Computed values

Formula	Space group	Theory	Surface energy [J/m²]
In₆SnBr₈ (21-31)	R-3, #148	r2SCAN+rVV10	0.19
chalcopyrite copper thiogallate (101)	I-42d, #122	r2SCAN+rVV10	0.75